Computed values

[r2SCAN+rVV10 with HSE06 band edges] orthorhombic barium titanate (100)/ScAuSn(100): ΔEv (BaTiO₃ relative to ScAuSn) = -3.59 eV, ΔEc (BaTiO₃ relative to ScAuSn) = -0.23 eV